Within PET-OMAD-S+D3(BJ) (machine-learned potential), ordered Al0.5Ga0.5N (space group P4/nmm) (superlattice period 4 + 4) is found to have a mean atomic volume of 9 Å³/atom. Within PBEsol, AgCuSO4 (space group I-4) is found to have a mean atomic volume of 13 Å³/atom. Lu2N (space group R-3m) was studied in HSEsol, where its mean atomic volume equals 18 Å³/atom. GaAlIn4Sc6 (space group I4/mmm) was studied in vdW-DF-cx, where its mean atomic volume equals 21 Å³/atom.